DFT results

Within LAK with a full core hole on r²SCAN geometries, an O atom (of a hydroxyl; neighbours Zn at 1.94 Å (which has 4 O), In at 2.11 Å (5 O); H at 0.990 Å; 0.99 Å from the defect) at interstitial H (charge +1; as a hydroxyl; nearest metals Zn at 2.5 Å, In at 2.6 Å, Ga at 2.9 Å, Zn at 2.9 Å and Zn at 3.1 Å) in amorphous InGaZnO4 (cooled at 3 K/ps) (1 eV broadening, energy scale calibrated to ZnO's measured peak) (remark: such values missed their lab check; a learned potential made the glass; includes a lasting rearrangement of the glass) is found to have a photon energy at which the O K-edge absorption cross section first reaches 0.25 Mb of 532.94 eV, a center of mass of the O K-edge XAS spectrum between 528 and 548 eV of 539.60 eV, a location of the 1st of 3 maxima in the O K-edge absorption cross-section of 536.6 eV, an O K-edge XAS peak position (peak 2 of 3) of 538.8 eV and an energy position of peak 3 of 3 in the O K-edge absorption spectrum of 541.1 eV. One Kr atom in low-density non-crystalline SiO2 (at one cell's lowest site, centred 3.5 Å from the nearest atom of the undisturbed glass, closest contact Kr to O 3.50 Å) was studied in PBE0-D3(BJ) on r²SCAN+rVV10 geometries (remark: not checked against measurements; the glass is a bond-switching model), where its incorporation energy relative to the isolated gas species (negative if bound) equals -0.33 eV.